First-principles data

Q: What does DFT-r2SCAN give for CdZnO2 (space group R3m) (biaxial ε∥ = -1.5%, (10-10) plane)?
A: The energy relative to the unstrained cell is 2.909 meV/atom and the mean in-plane stress, positive in tension is -2.213 GPa.

Q: What does DFT-PBE give for Sn3Si5 (space group Pm)?
A: The density is 3.988 g/cm³, the mean distance to the nearest neighbour is 2.455 Å, the lattice constant a is 7.241 Å, the lattice constant b is 4.181 Å, the lattice constant c is 7.245 Å and the β of the conventional cell is 109.5 °.